1. reaction 5 Al3Sc(s) + [Al(N(CH3)2)3]2(g) → 4 Al4C3(s) + AlN(s) + 5 ScN(s) + 18 H2(g): optB88-vdW//rev-vdW-DF2 (remark: this method missed its lab check, putting depositions too far uphill) reaction energy (electronic) -13.30 eV, Gibbs free energy of reaction at 200 °C and 1 bar partial pressure of each gas -26.26 eV, Gibbs free energy of reaction at 300 °C and 1 bar partial pressure of each gas -28.09 eV, Gibbs free energy of reaction at 400 °C and 1 bar partial pressure of each gas -29.96 eV
2. reaction NiCp2(g) + Si2H6(g) → NiSi2(s) + 2 CpH(g) + 2 H2(g): RPBE//rev-vdW-DF2 (remark: this method missed its lab check, putting depositions too far uphill) reaction energy (electronic) -2.03 eV, Gibbs free energy of reaction at 200 °C and 1 bar partial pressure of each gas -3.00 eV, Gibbs free energy of reaction at 300 °C and 1 bar partial pressure of each gas -3.21 eV, Gibbs free energy of reaction at 400 °C and 1 bar partial pressure of each gas -3.42 eV
3. reaction Ni(PF₃)₄(g) + 1/2 Si₂H₆(g) → NiSi(s) + 4 PF₃(g) + 3/2 H₂(g), per Ni(PF₃)₄ consumed: RPBE//rev-vdW-DF2 (remark: this method missed its lab check, putting depositions too far uphill) reaction energy (electronic) 0.46 eV, Gibbs free energy of reaction at 200 °C and 1 bar partial pressure of each gas -2.54 eV, Gibbs free energy of reaction at 300 °C and 1 bar partial pressure of each gas -3.10 eV, Gibbs free energy of reaction at 400 °C and 1 bar partial pressure of each gas -3.65 eV
4. reaction 3/2 [NiCl2]2(g) + SiCl4(g) + 5 H2(g) → Ni3Si(s) + 10 HCl(g): rev-vdW-DF2 (remark: this method missed its lab check, putting depositions too far uphill) reaction energy (electronic) -1.52 eV, Gibbs free energy of reaction at 200 °C and 1 bar partial pressure of each gas -2.86 eV, Gibbs free energy of reaction at 300 °C and 1 bar partial pressure of each gas -3.15 eV, Gibbs free energy of reaction at 400 °C and 1 bar partial pressure of each gas -3.43 eV
5. reaction 1/2 [CoCl2]2(g) → Co(s) + Cl2(g): RPBE//rev-vdW-DF2 (remark: this method missed its lab check, putting depositions too far uphill) reaction energy (electronic) 1.41 eV, Gibbs free energy of reaction at 200 °C and 1 bar partial pressure of each gas 1.27 eV, Gibbs free energy of reaction at 300 °C and 1 bar partial pressure of each gas 1.24 eV, Gibbs free energy of reaction at 400 °C and 1 bar partial pressure of each gas 1.22 eV
6. reaction 179/14 Ni2Si(s) + Ni(dmap)2(g) → 6/7 Ni31Si12(s) + 1/2 Si3N4(s) + SiO2(s) + 4 C(s) + 6 CH4(g), dmap: 1-dimethylamino-2-propoxide: r2SCAN+rVV10//rev-vdW-DF2 (remark: this method missed its lab check, putting depositions too far uphill) reaction energy (electronic) -9.88 eV, Gibbs free energy of reaction at 200 °C and 1 bar partial pressure of each gas -13.60 eV, Gibbs free energy of reaction at 300 °C and 1 bar partial pressure of each gas -14.26 eV, Gibbs free energy of reaction at 400 °C and 1 bar partial pressure of each gas -14.91 eV
7. the reaction TaBr5(g) + 3/2 Si3H8(g) → TaSi2(s) + 5/2 SiBr2(g) + 6 H2(g): rev-vdW-DF2 (remark: this method missed its lab check, putting depositions too far uphill) reaction energy (electronic) 1.34 eV, Gibbs free energy of reaction at 200 °C and 1 bar partial pressure of each gas -2.31 eV, Gibbs free energy of reaction at 300 °C and 1 bar partial pressure of each gas -2.99 eV, Gibbs free energy of reaction at 400 °C and 1 bar partial pressure of each gas -3.68 eV
8. reaction NbBr5(g) + 7 SiH4(g) → NbSi2(s) + 5 SiH3Br(g) + 13/2 H2(g): r2SCAN+rVV10//rev-vdW-DF2 (remark: this method missed its lab check, putting depositions too far uphill) reaction energy (electronic) -2.01 eV, Gibbs free energy of reaction at 200 °C and 1 bar partial pressure of each gas -4.08 eV, Gibbs free energy of reaction at 300 °C and 1 bar partial pressure of each gas -4.48 eV, Gibbs free energy of reaction at 400 °C and 1 bar partial pressure of each gas -4.89 eV
9. reaction SiH2I2(g) → 1/2 Si(s) + 1/2 SiI4(g) + H2(g): optB88-vdW//rev-vdW-DF2 (remark: not checked against measurements) reaction energy (electronic) -0.10 eV, Gibbs free energy of reaction at 200 °C and 1 bar partial pressure of each gas -0.27 eV, Gibbs free energy of reaction at 300 °C and 1 bar partial pressure of each gas -0.30 eV, Gibbs free energy of reaction at 400 °C and 1 bar partial pressure of each gas -0.34 eV
10. reaction Rh(hfac)(CO)2(g) + 4 H2(g) → Rh(s) + 3/2 CF3CHO(g) + 5/2 CO(g) + 3/2 CH4(g) + 3/2 HF(g), hfac: hexafluoroacetylacetonate: optB88-vdW//rev-vdW-DF2 (remark: this method missed its lab check, putting depositions too far uphill) reaction energy (electronic) 0.02 eV, Gibbs free energy of reaction at 200 °C and 1 bar partial pressure of each gas -1.64 eV, Gibbs free energy of reaction at 300 °C and 1 bar partial pressure of each gas -2.06 eV, Gibbs free energy of reaction at 400 °C and 1 bar partial pressure of each gas -2.46 eV
11. reaction 5 Al(C2H5)3(g) + TaCl5(g) → Ta(s) + 5 Al(C2H5)2Cl(g) + 5/2 C2H4(g) + 5/2 C2H6(g): optB88-vdW//rev-vdW-DF2 (remark: this method missed its lab check, putting depositions too far uphill) reaction energy (electronic) -1.61 eV, Gibbs free energy of reaction at 200 °C and 1 bar partial pressure of each gas -4.35 eV, Gibbs free energy of reaction at 300 °C and 1 bar partial pressure of each gas -4.91 eV, Gibbs free energy of reaction at 400 °C and 1 bar partial pressure of each gas -5.44 eV
12. reaction Mo(C₆H₆)₂(g) + 2/3 Si₃H₈(g) → MoSi₂(s) + 2 C₆H₆(g) + 8/3 H₂(g), per Mo(C₆H₆)₂ consumed: optB88-vdW//rev-vdW-DF2 (remark: this method missed its lab check, putting depositions too far uphill) reaction energy (electronic) -3.10 eV, Gibbs free energy of reaction at 200 °C and 1 bar partial pressure of each gas -4.80 eV, Gibbs free energy of reaction at 300 °C and 1 bar partial pressure of each gas -5.13 eV, Gibbs free energy of reaction at 400 °C and 1 bar partial pressure of each gas -5.46 eV
13. reaction 2 Co(iPr-dad)2(g) + SiCl4(g) → Co2Si(s) + 4 CH3CN(g) + 2 C2H4(g) + 10 C2H2(g) + 4 H2(g) + 4 HCl(g) + 4 NH3(g), iPr-dad: 1,4-diisopropyl-1,4-diazabutadiene: r2SCAN+rVV10//rev-vdW-DF2 (remark: this method missed its lab check, putting depositions too far uphill) reaction energy (electronic) 36.04 eV, Gibbs free energy of reaction at 200 °C and 1 bar partial pressure of each gas 14.39 eV, Gibbs free energy of reaction at 300 °C and 1 bar partial pressure of each gas 10.49 eV, Gibbs free energy of reaction at 400 °C and 1 bar partial pressure of each gas 6.57 eV
14. the reaction 2 Ir(acac)3(g) + 9 Al(N(CH3)2)3(g) → Ir2Al9(s) + 15 CH3NCH2(g) + 12 C2H4(g) + 12 HCN(g) + 12 CO(g) + 45/2 H2(g) + 6 CH4(g), acac: acetylacetonate: r2SCAN+rVV10//rev-vdW-DF2 (remark: this method missed its lab check, putting depositions too far uphill) reaction energy (electronic) 67.63 eV, Gibbs free energy of reaction at 200 °C and 1 bar partial pressure of each gas 9.78 eV, Gibbs free energy of reaction at 300 °C and 1 bar partial pressure of each gas -0.41 eV, Gibbs free energy of reaction at 400 °C and 1 bar partial pressure of each gas -10.59 eV
15. reaction 3 Rh(CH2CHCH2)(CO)2(g) + 4 SiH4(g) → Rh3Si4(s) + 3 CH3CHCH2(g) + 6 CO(g) + 13/2 H2(g): RPBE//rev-vdW-DF2 (remark: this method missed its lab check, putting depositions too far uphill) reaction energy (electronic) -2.56 eV, Gibbs free energy of reaction at 200 °C and 1 bar partial pressure of each gas -7.80 eV, Gibbs free energy of reaction at 300 °C and 1 bar partial pressure of each gas -8.83 eV, Gibbs free energy of reaction at 400 °C and 1 bar partial pressure of each gas -9.87 eV
16. reaction Ti(N(CH3)2)3Cp(g) + 2 Al(CH3)2Cl(g) + 15/2 H2(g) → TiAl(s) + Al(CH3)Cl2(g) + 3 HCN(g) + 11 CH4(g): rev-vdW-DF2 (remark: this method missed its lab check, putting depositions too far uphill) reaction energy (electronic) -2.38 eV, Gibbs free energy of reaction at 200 °C and 1 bar partial pressure of each gas -5.07 eV, Gibbs free energy of reaction at 300 °C and 1 bar partial pressure of each gas -5.76 eV, Gibbs free energy of reaction at 400 °C and 1 bar partial pressure of each gas -6.40 eV
17. reaction Pt(CH3)3Cp(g) + SiH4(g) → PtSi(s) + CpH(g) + 3/2 C2H4(g) + 3 H2(g): RPBE//rev-vdW-DF2 (remark: this method missed its lab check, putting depositions too far uphill) reaction energy (electronic) -1.23 eV, Gibbs free energy of reaction at 200 °C and 1 bar partial pressure of each gas -3.56 eV, Gibbs free energy of reaction at 300 °C and 1 bar partial pressure of each gas -3.97 eV, Gibbs free energy of reaction at 400 °C and 1 bar partial pressure of each gas -4.39 eV
18. reaction 1/2 [RuF5]2(g) + 3/4 Si3H8(g) → RuSi(s) + 5/4 SiF4(g) + 3 H2(g): optB88-vdW//rev-vdW-DF2 (remark: this method missed its lab check, putting depositions too far uphill) reaction energy (electronic) -11.05 eV, Gibbs free energy of reaction at 200 °C and 1 bar partial pressure of each gas -12.61 eV, Gibbs free energy of reaction at 300 °C and 1 bar partial pressure of each gas -12.91 eV, Gibbs free energy of reaction at 400 °C and 1 bar partial pressure of each gas -13.20 eV
19. reaction TiCpCl3(g) + 2 SiH3CH3(g) → TiSi2(s) + 7/5 CpH(g) + 14/5 H2(g) + 3 HCl(g): rev-vdW-DF2 (remark: this method missed its lab check, putting depositions too far uphill) reaction energy (electronic) 4.69 eV, Gibbs free energy of reaction at 200 °C and 1 bar partial pressure of each gas 2.04 eV, Gibbs free energy of reaction at 300 °C and 1 bar partial pressure of each gas 1.57 eV, Gibbs free energy of reaction at 400 °C and 1 bar partial pressure of each gas 1.10 eV
20. reaction Ni(EtCp)2(g) + 3 Al(N(CH3)2)3(g) → NiAl3(s) + 2 cyclo[C(CHCH3)CHCHCHCH](g) + 9 CH3NCH2(g) + 11/2 H2(g): r2SCAN+rVV10//rev-vdW-DF2 (remark: this method missed its lab check, putting depositions too far uphill) reaction energy (electronic) 14.69 eV, Gibbs free energy of reaction at 200 °C and 1 bar partial pressure of each gas 3.89 eV, Gibbs free energy of reaction at 300 °C and 1 bar partial pressure of each gas 2.03 eV, Gibbs free energy of reaction at 400 °C and 1 bar partial pressure of each gas 0.15 eV
21. reaction MoO2F2(g) + 1/2 chd(g) → Mo(s) + 1/3 C6H6(g) + CO2(g) + 2 HF(g), chd: 1,3-cyclohexadiene: RPBE//rev-vdW-DF2 (remark: this method missed its lab check, putting depositions too far uphill) reaction energy (electronic) 1.44 eV, Gibbs free energy of reaction at 200 °C and 1 bar partial pressure of each gas 0.32 eV, Gibbs free energy of reaction at 300 °C and 1 bar partial pressure of each gas 0.09 eV, Gibbs free energy of reaction at 400 °C and 1 bar partial pressure of each gas -0.14 eV
22. overall reaction 2 RuH₂(PF₃)₄(g) + 9 SiH₂Cl₂(g) → Ru₂Si₃(s) + 6 SiHCl₃(g) + 8 PF₃(g) + 8 H₂(g): RPBE//rev-vdW-DF2 (remark: this method missed its lab check, putting depositions too far uphill) reaction energy (electronic) 0.32 eV, Gibbs free energy of reaction at 200 °C and 1 bar partial pressure of each gas -7.23 eV, Gibbs free energy of reaction at 300 °C and 1 bar partial pressure of each gas -8.63 eV, Gibbs free energy of reaction at 400 °C and 1 bar partial pressure of each gas -10.03 eV
23. reaction 1/2 Ni2Si(s) + SiH2I2(g) → NiSi(s) + 1/2 SiI4(g) + H2(g): optB88-vdW//rev-vdW-DF2 (remark: not checked against measurements) reaction energy (electronic) -0.24 eV, Gibbs free energy of reaction at 200 °C and 1 bar partial pressure of each gas -0.41 eV, Gibbs free energy of reaction at 300 °C and 1 bar partial pressure of each gas -0.43 eV, Gibbs free energy of reaction at 400 °C and 1 bar partial pressure of each gas -0.47 eV
24. reaction Ru(C6H6)(chd)(g) + 5 CH3CH2OH(g) → Ru(s) + 5 CH3CHO(g) + 6 C2H4(g), chd: 1,3-cyclohexadiene: rev-vdW-DF2 (remark: this method missed its lab check, putting depositions too far uphill) reaction energy (electronic) 4.77 eV, Gibbs free energy of reaction at 200 °C and 1 bar partial pressure of each gas -0.26 eV, Gibbs free energy of reaction at 300 °C and 1 bar partial pressure of each gas -1.15 eV, Gibbs free energy of reaction at 400 °C and 1 bar partial pressure of each gas -2.04 eV